At the B3LYP-D4/C-PCM with no outer waters level, [AsO₃(OH)]²⁻ dissolved in water (tetrahedral, singlet) shows a bond length from As to oxo of 1.686 Å and a bond length from As to hydroxide of 1.828 Å. At the B3LYP-D4/C-PCM with no outer waters level, the water-solvated [AsO(OH)₃] complex (tetrahedral, singlet) shows a bond length from As to oxo of 1.629 Å and a bond length from As to hydroxide of 1.750 Å.